First-principles data

Within DFT-PBEsol, the C_{N} defect (4-fold site) in N₂O₃Zr₃ (Cmc2₁, #36) (12.5% C substitution) is found to have a computed widest gap near the Fermi level of 1.815 eV. Within DFT (LDA), the (110) surface of CoCu₂Ni (Pmmm, #47) (d_slab = 8.1 Å) (remark: doubtful: it includes the strain energy of another functional's geometry) is found to have a surface energy of 2.14 J/m². Al₈TaTi₃ (Cm, #8) was studied in PET-OMAD-S (machine-learned potential), where its shear modulus (Hill average) equals 73.89 GPa and its Young's modulus (Hill average) equals 181.4 GPa. Within AM05, the Ga_{Mg} defect in Mg₄O₈SiSn (F4̄3m, #216) (1/8 substitution) (remark: doubtful: it includes the strain energy of another functional's geometry) is found to have a substitution energy of 3.47 eV. Within DFT-PBEsol, the (010) surface of Cd₃SSe₂ (Cmc2₁, #36) (d_slab = 3.7 Å) is found to have an ionization potential of 5.66 eV. A nanosheet of ClINi (R3m, #160) (2-layer stack) was studied in PBE+D3(BJ), where its mean distance to the nearest neighbour equals 2.534 Å, its height between the outermost atoms equals 8.920 Å and its mean spacing of the layers equals 6.091 Å. Within DFT-PBE, Mg5ZnGaAl3O12 (Cm) is found to have an energy of mixing from Zn6GaAl3O12 and Mg6GaAl3O12 in the Cm structure of -0.467 meV/atom. Within DFT-PBE, HfO₈Ti₂V (Cm, #8) is found to have a density of 4.893 g/cm³, a mean distance to the nearest neighbour of 1.862 Å, a lattice constant a of 12.57 Å, a lattice constant b of 3.829 Å, a lattice constant c of 6.674 Å and a β of the conventional cell of 106.8 °. A nanosheet of tetradymite-type Sb₂SeTe₂ (R3̄m, #166) (1L nanosheet) was studied in DFT (LDA) (remark: doubtful: it includes the strain energy of another functional's geometry), where its energy of formation equals -0.12 eV per atom. BaNb2O6 (P-31m) was studied in DFT-r2SCAN, where its hole mass (harmonic mean over directions) equals 1.138 m_e, its shear modulus (Hill average) equals 35.49 GPa, its Young's modulus (Hill average) equals 94.52 GPa, its elastic constant C11 equals 215.6 GPa, its elastic constant C12 equals 122.6 GPa and its elastic constant C13 equals 48.88 GPa. Within DFT-HSE06, GeS₂ (germanium disulfide) (P3₂21, #154) is found to have a computed smallest direct gap of 2.816 eV. The (001) surface of β-nickel hydride (d_slab = 5.5 Å) was studied in DFT-PBEsol, where its work function equals 4.94 eV. Within DFT-PBE, a thin film exposing the (110) face of SSeSn (approx. thickness: 8 Å, orientation: {100} (parent cubic basis), substitution: O for outermost S) is found to have an ionization potential of 5.92 eV. The (010) surface of InSn (Cmme, #67) (d_slab = 6.9 Å) was studied in DFT-PBE (remark: doubtful), where its density of states within about 0.2 eV of the Fermi level equals 0.434 states/eV per atom. The (110) surface of B2 cesium chloride (d_slab = 11.5 Å) was studied in HSE06@PBE, where its computed band gap equals 5.64 eV. Experiment gives bulk CsCl (Pm-3m) a band gap of 8.4 eV (approximate, exciton absorption not clearly separated, optical absorption). Within DFT-PBEsol, C₃GeSi₄ (Cm, #8) is found to have a volume of 12.6 Å³ per atom. A (110) film of Fe (about 8 Å thick, with Co for the outermost Fe) was studied in DFT-PBE, where its net moment equals 2.17 μB per atom. Within DFT-PBE, a thin film exposing the (001) face of YN (yttrium nitride) (film thickness ~12 Å) is found to have an ionization potential of 3.14 eV. Within PBE+D3(BJ), PdS₃Se₃Ta₂ (Cm, #8) is found to have a density of states within about 0.2 eV of the Fermi level of 0.151 states/eV per atom. ordered Sn₀.₂Si₀.₈C (P3m1, #156) was studied in DFT-PBEsol, where its lattice constant a equals 3.176 Å and its lattice constant c equals 13.06 Å. A neutral O interstitial in W2MoS6 (Cm) (27-atom cell) was studied in PBE+D3(BJ), where its largest shift of a host atom equals 0.803 Å. As₂K₂Pd (Cmcm, #63) was studied in PET-OMat-S (machine-learned potential), where its volume equals 29.3 Å³ per atom. The Zn_{Hg} defect (site 2 of 2) in edgarbaileyite (Hg₆O₇Si₂) (1/12 substitution) was studied in PET-OMat-S (machine-learned potential), where its substitution energy equals -0.89 eV. 9R Li (R-3m) was studied in DFT-PBE, where its density of states within about 0.4 eV of the Fermi level equals 0.454 states/eV per atom.